Simulation summary

PBEsol on rescaled r2SCAN geometries gives an extra Cl atom in amorphous Al60Ti40 (mean over cells, without zero-point energy) (remark: not checked against measurements; a site's energy may be too low, if the glass itself settled; a most stable site has a host atom moved to another place, and a lower one may have been missed; the glass itself settled at a site, which makes this unsure; a learned potential made the glass) a solution energy E_sol at the lowest-energy site (per atom, referenced to Cl2 gas) of -0.91 eV.
RPBE on rescaled r2SCAN geometries predicts that a single C atom inserted into amorphous Ti47N33O20 (one cell, most favorable site, Ti–2.07/2.21/2.26/2.27/2.31/2.62 Å, ZPE neglected) (remark: not checked against measurements; a site's energy may be too low, if the glass itself settled; a most stable site has a host atom moved to another place, and a lower one may have been missed; a learned potential made the glass) has a ΔE_sol per atom at the most stable site, referenced to diamond of -0.84 eV.